## SiO2 on Si0.5Ge0.5(001) with the in-plane lattice parameter of the Si0.5Ge0.5 fixed to that of Si, Si dangling bond (backed by two Si and one Ge, a model of the Pb1 centre) with added F near the interface, 1.0 Å into the Si0.5Ge0.5 from interface 1
r2SCAN meta-GGA results
remark: one site in one model; the site was built around H, so may be tight; a lower structure may be missing; not checked against measurements
F binding energy (positive if bound) relative to interstitial F 8.4 Å into Si0.5Ge0.5, Fermi level at the Si0.5Ge0.5 VBM: 2.62 eV
fluorine binding energy (> 0 if bound) relative to the interstitial 8.4 Å within Si0.5Ge0.5, E_F at mid-gap of Si0.5Ge0.5: 2.68 eV
F binding energy, interstitial reference 8.4 Å into the Si0.5Ge0.5 (positive = bound), n-type limit with E_F at the Si0.5Ge0.5 CBM: 2.36 eV